Relaxed structures from a DFT study of interstitial B at the Si core of the basal 90° Shockley partial in SiC (P63mc)

They can include metastable forms and reference structures, such as a clean host or a free molecule. Learned potentials proposed many of the starting structures, and made any amorphous part.

The defect in the dipole's cell (BC448Si448, charge +3), relaxed in r2SCAN:
897
Lattice="19.5304 -20.1947 -1.4829 17.7455 20.1947 1.5496 0 0 12.3107" pbc="T T T"
C 7.011 -2.981 -0.083
Si 5.334 -2.255 -0.1
C 19.107 -17.968 -0.018
Si 20.91 -17.345 -0.025
C 20.987 -15.451 -0.003
C 15.694 -15.417 0.002
Si 17.472 -14.794 0.003
Si 22.781 -14.829 0
C 17.501 -12.904 0.02
C 22.815 -12.923 0.024
Si 15.74 -12.27 0.022
Si 21.043 -12.289 0.023
Si 26.389 -12.323 0.044
C 10.427 -10.417 0.028
C 15.735 -10.394 0.037
C 21.05 -10.393 0.039
C 26.397 -10.4 0.049
Si 13.962 -9.775 0.037
Si 19.269 -9.761 0.041
Si 24.616 -9.758 0.045
C 8.646 -7.954 0.006
Si 10.418 -7.355 0.039
C 31.801 -5.305 0.044
Si 6.934 -4.853 -0.031
Si 28.161 -4.568 0.035
C 33.725 -2.805 0.015
C 28.149 -2.578 0.026
Si 31.964 -2.14 0.005
C 13.939 -7.899 0.052
C 19.245 -7.864 0.057
C 24.611 -7.835 0.057
C 29.97 -7.82 0.052
Si 15.692 -7.257 0.059
Si 21.013 -7.237 0.058
Si 26.391 -7.193 0.053
C 10.41 -5.508 0.062
C 15.641 -5.374 0.081
C 20.959 -5.343 0.074
C 26.376 -5.261 0.063
Si 12.135 -4.817 0.083
Si 17.385 -4.727 0.081
Si 22.72 -4.705 0.071
C 12.082 -2.934 0.128
C 17.275 -2.834 0.099
C 22.601 -2.807 0.084
Si 15.475 -2.218 0.115
Si 20.768 -2.189 0.089
Si 26.195 -2.105 0.081
C 15.255 -0.333 0.141
C 20.554 -0.305 0.098
Si 18.749 0.325 0.104
Si 23.954 0.365 0.115
Si 10.318 -2.408 0.155
C 25.72 -0.267 0.166
Si 13.424 0.279 0.192
C 9.896 -0.574 0.452
C 8.309 -0.559 1.102
Si 7.889 -2.392 1.442
C 2.933 -0.319 1.422
C 29.608 -0.119 1.41
Si 4.764 0.291 1.371
C 4.941 2.183 1.435
Si 6.782 2.765 1.44
Si 18.259 -17.326 1.523
C 23.66 -15.472 1.535
C 18.333 -15.438 1.539
Si 14.843 -14.766 1.543
Si 20.118 -14.81 1.539
Si 7.765 -7.35 1.538
C 7.778 -5.496 1.522
C 4.437 -2.877 1.452
Si 2.716 -2.214 1.458
Si 34.671 -2.182 1.544
Si 29.195 -1.964 1.509
C 34.875 -0.287 1.521
Si 36.692 0.337 1.521
Si 31.423 0.42 1.471
C 31.597 2.294 1.53
Si 33.378 2.897 1.534
Si 28.186 3.014 1.535
C 6.822 4.675 1.495
Si 10.43 10.428 1.543
C 15.798 12.312 1.535
C 21.099 12.282 1.535
Si 17.586 12.932 1.532
Si 22.871 12.887 1.536
Si 12.244 12.977 1.536
C 17.642 14.825 1.513
C 22.907 14.762 1.514
Si 14.099 15.488 1.516
Si 19.437 15.451 1.506
C 19.554 17.349 1.477
Si 17.814 17.996 1.483
C 14.857 -12.891 1.559
C 20.152 -12.912 1.559
C 25.489 -12.948 1.577
Si 13.093 -12.266 1.56
Si 18.386 -12.279 1.561
Si 23.712 -12.302 1.567
C 13.087 -10.405 1.572
C 18.387 -10.393 1.577
C 23.722 -10.393 1.581
Si 11.312 -9.803 1.569
Si 16.612 -9.762 1.579
Si 21.937 -9.762 1.581
Si 27.288 -9.766 1.59
C 11.3 -7.945 1.578
C 16.585 -7.874 1.596
C 21.92 -7.856 1.595
C 27.289 -7.825 1.595
Si 13.051 -7.295 1.593
Si 18.346 -7.244 1.599
Si 23.691 -7.227 1.594
Si 29.076 -7.211 1.588
C 13.016 -5.424 1.617
C 18.29 -5.355 1.617
C 23.649 -5.324 1.611
C 29.079 -5.22 1.581
Si 9.54 -4.917 1.602
Si 14.747 -4.751 1.624
Si 20.043 -4.717 1.617
Si 25.413 -4.683 1.587
Si 30.925 -4.644 1.579
C 19.929 -2.821 1.634
C 25.303 -2.783 1.605
C 30.963 -2.734 1.562
Si 18.114 -2.201 1.64
Si 23.43 -2.168 1.624
Si 21.368 0.34 1.641
Si 26.439 0.52 1.634
C 10.511 2.085 1.647
C 15.936 2.203 1.641
C 21.24 2.229 1.622
C 26.45 2.348 1.606
Si 12.303 2.768 1.643
Si 17.694 2.839 1.626
Si 22.967 2.888 1.609
C 12.237 4.673 1.601
C 17.614 4.727 1.601
C 22.919 4.761 1.595
C 28.179 4.853 1.559
Si 8.628 5.282 1.561
Si 14.02 5.331 1.598
Si 19.374 5.368 1.595
Si 24.659 5.432 1.586
Si 29.953 5.456 1.554
C 8.636 7.218 1.554
C 13.992 7.241 1.576
C 19.339 7.258 1.577
C 24.644 7.295 1.576
C 29.953 7.318 1.569
Si 12.204 7.861 1.568
Si 17.557 7.881 1.574
Si 22.867 7.896 1.574
Si 28.18 7.925 1.57
C 12.205 9.781 1.552
C 17.549 9.772 1.556
C 22.856 9.764 1.561
Si 15.776 10.408 1.552
Si 21.088 10.397 1.554
Si 26.396 10.382 1.566
C 9.556 -3.088 1.665
C 14.649 -2.859 1.653
Si 12.864 -2.259 1.676
C 17.916 -0.315 1.652
C 23.159 -0.288 1.654
Si 16.098 0.31 1.671
C 12.577 -0.377 1.758
Si 10.703 0.185 1.89
Si 7.494 0.205 2.749
C 5.621 -0.361 2.881
Si 6.934 -4.853 3.046
C 7.011 -2.981 2.995
Si 5.334 -2.255 2.978
C 32.221 -0.248 3.035
Si 2.081 0.321 2.969
Si 28.96 0.575 3.015
C 7.687 2.104 2.969
C 2.245 2.213 2.991
Si 4.062 2.824 2.982
Si 5.933 5.327 3.035
C 20.288 14.806 3.049
Si 22.071 15.421 3.044
Si 16.781 15.466 3.049
C 16.891 17.366 3.027
C 19.11 -17.967 3.059
Si 20.912 -17.344 3.053
C 20.988 -15.45 3.074
C 15.697 -15.414 3.081
Si 17.475 -14.792 3.081
Si 22.781 -14.829 3.078
C 17.501 -12.903 3.098
C 22.816 -12.923 3.102
Si 15.74 -12.27 3.099
Si 21.043 -12.289 3.101
Si 26.389 -12.325 3.123
C 10.428 -10.416 3.104
C 15.735 -10.395 3.115
C 21.05 -10.392 3.118
C 26.396 -10.401 3.128
Si 13.962 -9.775 3.114
Si 19.27 -9.761 3.119
Si 24.612 -9.765 3.124
C 8.646 -7.953 3.083
C 13.938 -7.899 3.13
C 19.246 -7.864 3.135
C 24.603 -7.839 3.135
C 29.971 -7.828 3.13
Si 10.418 -7.355 3.116
Si 15.692 -7.257 3.137
Si 21.014 -7.237 3.137
Si 26.381 -7.231 3.137
C 10.41 -5.508 3.139
C 26.353 -5.266 3.147
C 31.805 -5.308 3.113
Si 28.153 -4.825 3.127
C 33.725 -2.803 3.088
C 28.053 -2.112 3.111
Si 31.965 -2.14 3.08
B 27.333 -0.505 3.135
Si 34.051 0.362 3.057
C 34.211 2.247 3.073
C 29.015 2.396 3.082
Si 9.546 2.69 3.138
Si 25.567 2.968 3.137
Si 30.793 2.961 3.074
C 9.529 4.626 3.117
C 14.935 4.711 3.142
C 20.276 4.737 3.139
C 25.552 4.815 3.122
C 30.815 4.82 3.093
Si 11.321 5.293 3.13
Si 16.707 5.355 3.136
Si 22.025 5.386 3.132
Si 27.305 5.466 3.101
C 11.311 7.22 3.109
C 16.671 7.253 3.116
C 21.996 7.265 3.116
C 27.296 7.319 3.108
Si 9.531 7.856 3.094
Si 14.884 7.872 3.112
Si 20.217 7.885 3.113
Si 25.52 7.914 3.112
C 9.536 9.787 3.083
C 14.881 9.775 3.094
C 20.207 9.766 3.096
C 25.511 9.769 3.106
Si 13.106 10.415 3.088
Si 18.438 10.404 3.092
Si 23.737 10.386 3.097
C 13.123 12.333 3.075
C 18.456 12.3 3.073
C 23.738 12.257 3.08
Si 14.922 12.945 3.071
Si 20.235 12.918 3.07
C 14.972 14.845 3.055
C 15.641 -5.374 3.158
C 20.962 -5.342 3.153
Si 12.135 -4.818 3.16
Si 17.385 -4.728 3.16
Si 22.723 -4.705 3.157
C 12.082 -2.933 3.206
C 17.273 -2.835 3.179
C 22.612 -2.804 3.178
Si 10.318 -2.408 3.233
Si 15.474 -2.218 3.193
Si 20.772 -2.19 3.177
Si 26.076 -2.216 3.165
C 15.253 -0.333 3.22
C 20.57 -0.305 3.194
C 25.716 -0.27 3.219
Si 18.755 0.325 3.192
Si 23.95 0.391 3.176
C 13.245 2.171 3.194
C 18.603 2.215 3.169
C 23.864 2.261 3.152
Si 15.016 2.819 3.176
Si 20.347 2.856 3.16
Si 13.423 0.279 3.27
C 9.896 -0.574 3.529
C 8.309 -0.559 4.18
Si 4.763 0.291 4.448
C 4.437 -2.877 4.529
Si 7.889 -2.392 4.52
Si 2.716 -2.214 4.535
C 2.933 -0.319 4.499
C 4.941 2.183 4.512
Si 6.781 2.765 4.518
C 18.009 19.892 4.538
Si 18.265 -17.326 4.603
C 23.66 -15.472 4.613
C 18.335 -15.437 4.617
Si 14.846 -14.765 4.623
Si 20.119 -14.81 4.618
C 14.857 -12.891 4.637
C 20.153 -12.912 4.637
Si 13.093 -12.263 4.638
Si 18.386 -12.279 4.639
Si 23.713 -12.302 4.646
C 13.087 -10.404 4.65
Si 11.312 -9.802 4.646
Si 7.765 -7.349 4.616
C 7.778 -5.496 4.599
Si 30.935 -4.655 4.647
C 30.981 -2.746 4.623
Si 34.676 -2.183 4.62
C 34.886 -0.287 4.595
C 29.698 -0.145 4.584
Si 36.698 0.337 4.595
Si 31.512 0.42 4.605
C 31.607 2.297 4.619
Si 33.392 2.903 4.618
Si 28.179 3.026 4.619
C 6.822 4.675 4.573
C 28.182 4.858 4.639
Si 8.628 5.282 4.638
Si 29.953 5.461 4.632
C 8.637 7.218 4.632
C 29.954 7.32 4.647
Si 12.205 7.86 4.646
Si 28.18 7.927 4.647
C 12.207 9.779 4.629
C 17.55 9.772 4.634
C 22.857 9.763 4.638
Si 10.432 10.423 4.621
Si 15.777 10.407 4.629
Si 21.088 10.397 4.632
Si 26.396 10.382 4.644
C 15.798 12.312 4.612
C 21.099 12.282 4.613
Si 17.586 12.931 4.609
Si 22.871 12.887 4.614
Si 12.246 12.973 4.61
C 17.643 14.825 4.59
C 22.907 14.762 4.591
Si 14.103 15.488 4.59
Si 19.437 15.451 4.583
C 19.554 17.349 4.554
Si 17.815 17.996 4.559
C 25.489 -12.948 4.655
C 18.388 -10.392 4.655
C 23.723 -10.392 4.661
Si 16.612 -9.762 4.657
Si 21.938 -9.761 4.66
Si 27.288 -9.767 4.672
C 11.3 -7.945 4.655
C 16.585 -7.874 4.673
C 21.923 -7.854 4.674
C 27.291 -7.827 4.675
Si 13.05 -7.295 4.67
Si 18.346 -7.244 4.677
Si 23.695 -7.224 4.681
Si 29.079 -7.217 4.673
C 13.016 -5.424 4.695
C 18.29 -5.356 4.695
C 23.657 -5.318 4.692
C 29.088 -5.234 4.664
Si 9.54 -4.917 4.679
Si 14.747 -4.751 4.702
Si 20.043 -4.718 4.697
Si 25.423 -4.675 4.72
C 9.556 -3.088 4.743
C 14.648 -2.859 4.731
C 19.928 -2.823 4.714
C 25.334 -2.764 4.747
Si 18.114 -2.202 4.719
Si 23.457 -2.168 4.726
Si 29.221 -2 4.659
C 17.917 -0.317 4.732
C 23.248 -0.281 4.748
Si 16.098 0.31 4.75
Si 21.407 0.343 4.733
Si 26.515 0.535 4.72
C 10.51 2.085 4.724
C 15.937 2.203 4.719
C 21.254 2.229 4.702
C 26.454 2.361 4.668
Si 12.302 2.768 4.721
Si 17.695 2.84 4.705
Si 22.981 2.886 4.696
C 12.237 4.673 4.678
C 17.614 4.727 4.679
C 22.925 4.758 4.673
Si 14.019 5.331 4.676
Si 19.375 5.368 4.674
Si 24.665 5.428 4.664
C 13.992 7.24 4.653
C 19.339 7.258 4.654
C 24.646 7.292 4.652
Si 17.557 7.881 4.652
Si 22.868 7.895 4.651
Si 12.863 -2.26 4.754
C 12.575 -0.377 4.836
Si 10.703 0.185 4.968
Si 7.493 0.205 5.827
C 5.62 -0.361 5.958
Si 2.081 0.321 6.048
C 7.687 2.104 6.047
C 19.113 -17.968 6.139
Si 20.913 -17.344 6.132
Si 6.934 -4.853 6.124
C 7.01 -2.981 6.072
Si 5.334 -2.255 6.055
C 32.29 -0.26 6.134
Si 34.084 0.355 6.145
Si 29.149 0.616 6.102
C 2.246 2.213 6.069
Si 4.062 2.824 6.06
Si 5.933 5.327 6.114
Si 14.923 12.944 6.147
Si 20.235 12.918 6.148
C 14.973 14.844 6.13
C 20.288 14.806 6.126
Si 22.071 15.422 6.121
Si 16.782 15.465 6.125
C 16.894 17.365 6.103
C 20.988 -15.45 6.153
C 15.696 -15.418 6.158
Si 17.474 -14.794 6.159
Si 22.782 -14.829 6.156
C 17.501 -12.904 6.175
C 22.816 -12.922 6.18
Si 15.74 -12.269 6.179
Si 21.043 -12.288 6.18
Si 26.389 -12.323 6.202
C 10.427 -10.414 6.182
C 15.735 -10.394 6.192
C 21.051 -10.391 6.196
C 26.397 -10.4 6.207
Si 13.962 -9.774 6.192
Si 19.27 -9.76 6.197
Si 24.616 -9.757 6.203
C 8.646 -7.953 6.161
C 13.938 -7.899 6.207
C 19.247 -7.864 6.213
C 24.613 -7.834 6.213
C 29.972 -7.825 6.212
Si 10.417 -7.355 6.194
Si 15.692 -7.257 6.215
Si 21.015 -7.236 6.216
Si 26.394 -7.195 6.221
C 10.409 -5.508 6.217
C 15.64 -5.375 6.236
C 20.963 -5.342 6.231
C 26.386 -5.261 6.228
C 31.807 -5.311 6.188
Si 12.135 -4.818 6.238
Si 17.384 -4.728 6.237
Si 22.725 -4.702 6.238
Si 28.179 -4.59 6.21
C 33.738 -2.811 6.164
C 28.193 -2.615 6.179
Si 31.984 -2.15 6.165
C 18.608 2.215 6.245
C 34.221 2.245 6.154
C 23.885 2.262 6.235
C 28.998 2.401 6.171
Si 9.545 2.69 6.216
Si 20.353 2.855 6.238
Si 25.585 2.965 6.238
Si 30.809 2.973 6.163
C 9.529 4.626 6.195
C 14.935 4.711 6.22
C 20.278 4.737 6.215
C 25.559 4.816 6.2
C 30.811 4.824 6.173
Si 11.321 5.293 6.208
Si 16.707 5.355 6.214
Si 22.028 5.384 6.211
Si 27.305 5.476 6.182
C 11.311 7.22 6.187
C 16.671 7.253 6.193
C 21.997 7.265 6.193
C 27.297 7.326 6.185
Si 9.531 7.856 6.172
Si 14.884 7.872 6.189
Si 20.218 7.885 6.19
Si 25.52 7.915 6.189
C 9.536 9.787 6.161
C 14.881 9.774 6.171
C 20.207 9.766 6.174
C 25.51 9.77 6.183
Si 13.106 10.414 6.166
Si 18.438 10.404 6.169
Si 23.736 10.387 6.175
C 13.124 12.333 6.15
C 18.456 12.3 6.151
C 23.738 12.257 6.157
C 12.081 -2.934 6.283
C 17.272 -2.836 6.256
C 22.614 -2.803 6.256
Si 10.317 -2.408 6.31
Si 15.473 -2.219 6.271
Si 20.779 -2.192 6.254
Si 26.284 -2.104 6.262
C 15.251 -0.334 6.297
C 20.584 -0.307 6.264
C 26.065 -0.212 6.347
Si 13.422 0.279 6.347
Si 18.762 0.325 6.265
Si 24.083 0.397 6.284
C 13.244 2.171 6.272
Si 15.015 2.819 6.253
C 9.895 -0.574 6.607
C 8.309 -0.559 7.257
Si 4.763 0.291 7.526
C 4.437 -2.877 7.607
Si 7.889 -2.392 7.598
Si 2.716 -2.214 7.613
C 2.933 -0.319 7.577
C 29.682 -0.205 7.599
C 4.941 2.183 7.59
Si 6.781 2.765 7.596
C 19.554 17.349 7.632
Si 17.816 17.996 7.637
C 18.01 19.892 7.617
Si 18.261 -17.327 7.68
C 23.66 -15.472 7.691
C 18.333 -15.438 7.695
Si 14.844 -14.764 7.701
Si 20.118 -14.81 7.695
C 14.859 -12.889 7.714
C 20.152 -12.912 7.714
C 25.489 -12.947 7.733
Si 13.095 -12.262 7.717
Si 18.386 -12.28 7.717
Si 23.713 -12.3 7.724
C 13.087 -10.402 7.728
C 18.387 -10.393 7.733
C 23.724 -10.391 7.738
Si 11.312 -9.802 7.725
Si 16.612 -9.762 7.734
Si 21.94 -9.758 7.737
Si 27.291 -9.757 7.749
C 11.299 -7.945 7.733
Si 7.765 -7.349 7.694
Si 13.05 -7.295 7.748
C 7.778 -5.496 7.677
C 29.094 -5.237 7.739
Si 30.932 -4.666 7.732
C 31.01 -2.759 7.71
Si 34.68 -2.185 7.702
Si 29.231 -2.077 7.703
C 34.899 -0.29 7.685
Si 36.704 0.336 7.68
Si 31.498 0.402 7.665
C 31.603 2.285 7.692
Si 33.389 2.897 7.695
Si 28.167 3.049 7.736
C 6.822 4.675 7.651
C 22.927 4.757 7.75
C 28.183 4.879 7.714
Si 8.628 5.282 7.716
Si 24.665 5.43 7.742
Si 29.954 5.467 7.719
C 8.637 7.218 7.711
C 13.992 7.241 7.731
C 19.34 7.258 7.731
C 24.646 7.294 7.728
C 29.955 7.326 7.725
Si 12.205 7.861 7.724
Si 17.557 7.881 7.729
Si 22.869 7.895 7.729
Si 28.181 7.93 7.726
C 12.206 9.78 7.707
C 17.55 9.772 7.711
C 22.857 9.763 7.716
Si 10.431 10.426 7.702
Si 15.776 10.407 7.707
Si 21.088 10.397 7.71
Si 26.395 10.383 7.721
C 15.797 12.312 7.689
C 21.098 12.282 7.691
Si 17.586 12.931 7.686
Si 22.87 12.887 7.691
Si 12.246 12.973 7.687
C 17.643 14.825 7.667
C 22.907 14.762 7.669
Si 14.106 15.484 7.668
Si 19.437 15.451 7.661
C 16.585 -7.874 7.751
C 21.926 -7.851 7.751
C 27.295 -7.822 7.753
Si 18.346 -7.244 7.754
Si 23.702 -7.217 7.755
Si 29.078 -7.18 7.751
C 13.015 -5.424 7.773
C 18.29 -5.356 7.772
C 23.666 -5.31 7.767
Si 9.54 -4.917 7.757
Si 14.746 -4.751 7.779
Si 20.043 -4.718 7.773
Si 25.442 -4.652 7.773
C 9.556 -3.088 7.821
C 14.647 -2.859 7.808
C 19.927 -2.824 7.787
C 25.369 -2.739 7.782
Si 12.862 -2.26 7.832
Si 18.114 -2.203 7.794
Si 23.494 -2.166 7.787
C 17.917 -0.318 7.803
C 23.276 -0.282 7.806
Si 16.098 0.31 7.824
Si 21.428 0.343 7.793
C 10.51 2.085 7.802
C 15.938 2.203 7.795
C 21.258 2.228 7.776
C 26.445 2.386 7.783
Si 12.302 2.768 7.798
Si 17.696 2.84 7.781
Si 22.988 2.881 7.779
C 12.237 4.673 7.756
C 17.615 4.727 7.756
Si 14.019 5.331 7.753
Si 19.376 5.368 7.75
C 12.575 -0.377 7.913
Si 10.702 0.185 8.046
Si 26.686 0.558 8.028
Si 7.494 0.205 8.905
C 5.62 -0.361 9.036
Si 5.334 -2.255 9.133
Si 2.082 0.321 9.127
Si 28.853 0.574 9.063
C 7.687 2.104 9.125
C 2.246 2.213 9.148
Si 4.062 2.824 9.138
C 19.109 -17.968 9.216
Si 20.911 -17.345 9.209
C 20.987 -15.451 9.23
C 15.694 -15.42 9.235
Si 17.472 -14.796 9.237
Si 22.781 -14.829 9.234
C 8.646 -7.953 9.239
Si 6.934 -4.853 9.202
C 7.01 -2.981 9.15
C 33.738 -2.81 9.246
Si 31.981 -2.153 9.244
C 32.258 -0.263 9.206
Si 34.065 0.356 9.22
C 34.216 2.243 9.231
C 29.027 2.412 9.234
Si 30.787 2.965 9.238
C 30.819 4.826 9.247
Si 5.933 5.328 9.192
C 9.537 9.789 9.24
C 14.881 9.775 9.249
Si 13.106 10.415 9.244
Si 18.437 10.404 9.247
C 13.123 12.333 9.23
C 18.456 12.3 9.229
C 23.737 12.258 9.235
Si 14.921 12.944 9.226
Si 20.234 12.918 9.226
C 14.973 14.843 9.21
C 20.288 14.807 9.204
Si 22.071 15.422 9.199
Si 16.782 15.464 9.204
C 16.897 17.363 9.182
C 17.501 -12.905 9.253
C 22.815 -12.922 9.257
Si 15.74 -12.269 9.256
Si 21.043 -12.288 9.257
Si 26.389 -12.321 9.279
C 10.427 -10.415 9.261
C 15.735 -10.394 9.27
C 21.051 -10.391 9.272
C 26.398 -10.398 9.283
Si 13.962 -9.774 9.271
Si 19.27 -9.76 9.274
Si 24.617 -9.755 9.279
C 13.938 -7.899 9.286
C 19.247 -7.863 9.29
C 24.613 -7.832 9.29
C 29.971 -7.822 9.289
Si 10.417 -7.355 9.272
Si 15.692 -7.257 9.292
Si 21.016 -7.235 9.292
Si 26.394 -7.188 9.292
C 10.41 -5.508 9.295
C 15.64 -5.375 9.313
C 20.964 -5.34 9.307
C 26.382 -5.258 9.3
C 31.81 -5.313 9.274
Si 12.135 -4.818 9.316
Si 17.384 -4.728 9.314
Si 22.728 -4.7 9.307
Si 28.178 -4.583 9.277
C 17.271 -2.836 9.332
C 22.62 -2.801 9.317
C 28.173 -2.596 9.253
Si 15.473 -2.218 9.347
Si 20.783 -2.191 9.322
Si 26.226 -2.085 9.337
C 20.58 -0.306 9.324
Si 18.761 0.325 9.333
C 13.244 2.171 9.349
C 18.606 2.215 9.32
C 23.871 2.257 9.321
Si 9.545 2.69 9.294
Si 15.016 2.819 9.33
Si 20.351 2.854 9.312
Si 25.566 2.976 9.315
C 9.529 4.626 9.273
C 14.935 4.711 9.297
C 20.277 4.737 9.291
C 25.549 4.829 9.285
Si 11.321 5.294 9.286
Si 16.707 5.355 9.291
Si 22.028 5.385 9.286
Si 27.299 5.481 9.26
C 11.311 7.221 9.265
C 16.671 7.253 9.27
C 21.997 7.265 9.27
C 27.295 7.331 9.263
Si 9.532 7.859 9.25
Si 14.884 7.873 9.267
Si 20.218 7.885 9.267
Si 25.519 7.916 9.267
C 20.207 9.767 9.251
C 25.509 9.771 9.261
Si 23.736 10.387 9.252
C 12.081 -2.934 9.361
Si 10.318 -2.408 9.388
C 15.252 -0.333 9.373
Si 13.422 0.279 9.424
Si 24.046 0.371 9.381
C 25.845 -0.229 9.472
C 9.896 -0.574 9.685
C 8.309 -0.559 10.335
C 29.614 -0.18 10.628
Si 4.764 0.291 10.604
C 4.437 -2.877 10.685
Si 7.889 -2.392 10.676
Si 2.716 -2.214 10.691
C 2.934 -0.319 10.656
Si 31.42 0.401 10.719
C 4.942 2.183 10.668
Si 6.782 2.765 10.673
C 6.822 4.675 10.729
C 17.642 14.825 10.746
C 22.907 14.762 10.747
Si 14.104 15.484 10.748
Si 19.437 15.451 10.739
C 19.554 17.348 10.71
Si 17.816 17.996 10.717
C 18.014 19.892 10.699
Si 18.257 -17.328 10.757
C 23.66 -15.472 10.768
C 18.332 -15.439 10.772
Si 14.842 -14.766 10.776
Si 20.117 -14.811 10.772
C 14.858 -12.889 10.792
C 20.152 -12.913 10.792
C 25.489 -12.947 10.81
Si 13.094 -12.265 10.793
Si 18.386 -12.28 10.794
Si 23.713 -12.3 10.801
C 13.087 -10.404 10.806
C 18.387 -10.393 10.81
C 23.724 -10.391 10.814
Si 11.312 -9.803 10.803
Si 16.612 -9.762 10.812
Si 21.939 -9.76 10.814
Si 27.29 -9.756 10.824
C 11.3 -7.945 10.811
C 16.585 -7.874 10.828
C 21.924 -7.853 10.829
C 27.294 -7.82 10.829
Si 7.765 -7.35 10.772
Si 13.05 -7.295 10.826
Si 18.346 -7.243 10.831
Si 23.698 -7.22 10.83
Si 29.075 -7.174 10.823
C 7.778 -5.496 10.755
C 18.29 -5.355 10.849
C 23.657 -5.316 10.843
C 29.086 -5.227 10.822
Si 9.54 -4.917 10.835
Si 20.043 -4.717 10.848
Si 25.431 -4.661 10.838
Si 30.923 -4.656 10.809
C 30.992 -2.749 10.788
Si 34.675 -2.184 10.781
Si 29.208 -2.044 10.762
C 34.886 -0.29 10.76
Si 36.696 0.336 10.756
C 31.597 2.283 10.764
Si 22.974 2.883 10.849
Si 33.377 2.892 10.77
Si 28.173 3.041 10.779
C 12.237 4.673 10.834
C 17.614 4.727 10.833
C 22.921 4.759 10.829
C 28.18 4.877 10.787
Si 8.628 5.283 10.794
Si 14.019 5.331 10.831
Si 19.375 5.368 10.827
Si 24.66 5.433 10.821
Si 29.954 5.464 10.789
C 8.637 7.219 10.788
C 13.992 7.241 10.809
C 19.34 7.258 10.809
C 24.644 7.297 10.81
C 29.955 7.325 10.802
Si 12.205 7.862 10.802
Si 17.557 7.881 10.806
Si 22.867 7.896 10.807
Si 28.18 7.928 10.804
C 12.206 9.781 10.785
C 17.549 9.772 10.789
C 22.856 9.764 10.793
Si 10.43 10.433 10.778
Si 15.776 10.408 10.785
Si 21.087 10.397 10.788
Si 26.395 10.382 10.799
C 15.797 12.312 10.768
C 21.098 12.282 10.769
Si 17.585 12.931 10.765
Si 22.87 12.887 10.769
Si 12.243 12.973 10.768
C 13.016 -5.424 10.851
Si 14.747 -4.751 10.857
C 9.556 -3.088 10.899
C 14.649 -2.859 10.886
C 19.928 -2.822 10.859
C 25.339 -2.762 10.859
Si 12.863 -2.26 10.909
Si 18.114 -2.201 10.869
Si 23.466 -2.166 10.861
C 17.917 -0.316 10.876
C 23.181 -0.288 10.88
Si 16.099 0.31 10.9
Si 21.387 0.339 10.87
C 10.51 2.085 10.88
C 15.936 2.203 10.872
C 21.244 2.228 10.855
C 26.438 2.381 10.85
Si 12.303 2.768 10.876
Si 17.695 2.839 10.857
C 12.576 -0.377 10.991
Si 10.703 0.185 11.123
Si 26.605 0.539 11.062
Si 7.494 0.205 11.982
C 5.621 -0.361 12.114
Si 28.817 0.583 12.124
Si 2.08 0.321 12.204
C 7.687 2.104 12.202
C 2.245 2.213 12.225
Si 4.062 2.824 12.215
C 32.231 -0.254 12.266
Si 34.044 0.357 12.29
C 34.211 2.244 12.307
C 29.018 2.414 12.294
Si 30.782 2.962 12.302
C 30.817 4.824 12.323
Si 5.933 5.328 12.269
Si 27.302 5.469 12.336
C 11.311 7.221 12.342
C 16.671 7.253 12.348
C 21.996 7.267 12.348
C 27.296 7.322 12.342
Si 9.531 7.859 12.327
Si 14.884 7.873 12.345
Si 20.217 7.886 12.345
Si 25.519 7.915 12.346
C 9.536 9.789 12.316
C 14.881 9.775 12.327
C 20.206 9.767 12.329
C 25.51 9.77 12.339
Si 13.105 10.416 12.322
Si 18.437 10.404 12.325
Si 23.736 10.387 12.33
C 13.123 12.334 12.31
C 18.456 12.3 12.306
C 23.738 12.257 12.313
Si 14.921 12.945 12.305
Si 20.234 12.918 12.304
C 14.972 14.844 12.291
C 20.288 14.807 12.282
Si 22.071 15.421 12.277
Si 16.781 15.465 12.283
C 16.894 17.364 12.262
C 13.245 2.171 12.427
C 18.599 2.216 12.399
C 23.859 2.256 12.394
Si 9.546 2.69 12.371
Si 15.016 2.819 12.408
Si 20.343 2.856 12.389
Si 25.561 2.971 12.371
C 9.529 4.626 12.35
C 14.935 4.711 12.375
C 20.274 4.738 12.37
C 25.548 4.821 12.364
Si 11.321 5.294 12.363
Si 16.707 5.355 12.369
Si 22.023 5.387 12.363
C 18.008 19.892 13.775
